Simulation summary

interstitial Rb in amorphous SiO2, E_F − E_VBM = E_g/2
functional: r2SCAN+rVV10 on r2SCAN geometries
remark: not checked against measurements; a learned potential made the glass
energetically favored charge state: 1 e

interstitial Co in amorphous Si3N4, E_F − E_VBM = E_g/2
functional: r2SCAN+rVV10 on r2SCAN geometries
remark: not checked against measurements; a learned potential made the glass; the guest binds to a flaw of the glass in some cells
energetically favored charge state: 0.00 e

interstitial Zn in amorphous InGaZnO4, E_F − E_VBM = E_g/2
functional: DD-PBE0 on r2SCAN geometries
remark: not checked against measurements; a learned potential made the glass
energetically favored charge state: 2 e

additional Ga atom in F-doped silica glass (SiOF) with 7% F, E_F − E_VBM = E_g/2
functional: r²SCAN
remark: not checked against measurements; the glass is a bond-switching model
energetically favored charge state: 1 e

interstitial Al in amorphous WO3, E_F − E_VBM = E_g/2
functional: r²SCAN
remark: not checked against measurements; a learned potential made the glass
energetically favored charge state: 3 e

extra Li atom in amorphous hydrogenated SiC (SiC:H) containing 42% H, E_F − E_VBM = E_g/2
functional: r2SCAN+rVV10 on r2SCAN geometries
remark: not checked against measurements; the glass is a bond-switching model
energetically favored charge state: 1 e

SiC (P63mc), Sn on Si's site at the C core of the basal 30° Shockley partial, 4H polytype, Burgers vector 1/3⟨1-100⟩, line along ⟨11-20⟩, glide plane (0001), core structure: glide set, with its core atoms paired along the line, one defect per 12.3 Å of line
functional: HSE06 on r2SCAN geometries
remark: not checked against measurements
most stable charge state at the dislocation core with the Fermi level at mid-gap: 0.00 e
ground-state charge of the defect in bulk material away from the dislocation, E_F at the middle of the band gap: 0.00 e
charge transition level ε(0/-2) at the dislocation core, relative to the bulk VBM: 2.23 eV

an extra Ru atom in borophosphosilicate glass with three B and two P to 14 Si, Fermi level at mid-gap
functional: PBEsol on r2SCAN geometries
remark: not checked against measurements; the glass is a bond-switching model
energetically favored charge state: 0.00 e